1. monoclinic HfO2 in P21/c, Ca on Hf's site next to Si on Hf's site: HSE06 metastable (−/2−) level relative to the valence band maximum 1.34 eV, metastable (−/2−) level's depth below the conduction band minimum 4.34 eV